First-principles data

[PET-OMat-S (machine-learned potential)] AsGaInP (R3m), under biaxial strain of +1% in the (0001) plane: lowest zone-center optical phonon frequency (negative if imaginary) = 53.32 cm^-1
[PET-OMAD-S (machine-learned potential)] TaGe2 (tantalum digermanide) (I4/mmm): lowest zone-center optical phonon frequency (negative if imaginary) = 152.6 cm^-1